GdPtP, film with its surfaces parallel to the (11-20) planes, around 10 angstroms thick, outermost gadolinium swapped out for lanthanum by HSE06 -> computed band gap 0.00 eV
LaPdGa [P-6m2], neutral H interstitial (H(i)), supercell size: 36 atoms, reference: pure elements by PET-OMat-S (machine-learned potential) -> formation enthalpy -0.28 eV
Ba3Au4 [R-3], Pt substitutional on Au (Pt(Au)) (site 1 of 3), sublattice concentration 1/16 by r²SCAN+SOC (remark: doubtful: it includes the strain energy of another functional's geometry) -> substitution energy E_sub -0.14 eV
GeSe, two-dimensional structure by r²SCAN+rVV10 (remark: doubtful) -> E_vac − E_VBM 5.95 eV
Cd4HgO5 [I4/m], (001) surface, 7.1 Å film by r2SCAN (remark: doubtful: the average over energy may be far from the value at the Fermi level itself, and can even change the other way) -> near-Fermi-level density of states (DOS, window half-width ≈ 0.2 eV) 0.224 states/eV per atom
Zr4AsSe2S3 [C2/m] by r²SCAN+D3(BJ)-ATM (remark: doubtful: it includes the strain energy of another functional's geometry) -> energy relative to the composition-weighted average of Zr4AsSe5 and Zr4AsS5 in their C2/m forms -11.67 meV per atom
ordered In0.875Ga0.125Te0.375Se0.625 [P3m1] by rVV10 -> computed E_gap (HOMO-LUMO) 0.050 eV
tavorite-type LiPVO4F by HISS -> computed E_gap (HOMO-LUMO) 4.604 eV, largest local magnetic moment (spin contribution) 1.672 μB
LuSc3C2F4 [Cm] by PBEsol (remark: doubtful) -> hole conductivity effective mass (directional harmonic mean) 1.012 m₀
Pt2Al [Pnma] by HSE06 -> near-Fermi-level density of states (DOS, window half-width ≈ 0.4 eV) 0.277 states/eV per atom
TiMoAl4 [I-4m2], W substituting for Mo, 1 in 4 by HSE06 -> substitution energy E_sub 0.68 eV
Mg3YPd4 [P4/mmm], Sc substituting for Y, 1 in 4 by PBEsol -> substitution energy E_sub -0.19 eV
chi-WCo3 by LAK -> near-Fermi-level density of states (DOS, window half-width ≈ 0.4 eV) 0.562 states/eV per atom, spin polarization near EF -4.42 %, largest local magnetic moment (spin contribution) 0.938 μB
In5Al [Cmmm], neutral vacant In site (Va(In)) (site 1 of 3), aluminum-rich, 36 atoms/cell by r²SCAN+SOC (remark: doubtful: the cells may differ in a second way, such as a distortion that only some of them made, so their differences needn't come from the stated change) -> formation enthalpy -0.21 eV
Ca2PdAl3 [R-3m], Ga substitutional on Al (Ga(Al)), sublattice concentration 1/12 by HISS -> near-Fermi-level density of states (DOS, window half-width ≈ 0.4 eV) 0.374 states/eV per atom
Zr3Ta2AlC2 [P3m1] by r²SCAN+rVV10+SOC -> near-Fermi-level density of states (DOS, window half-width ≈ 0.4 eV) 0.578 states/eV per atom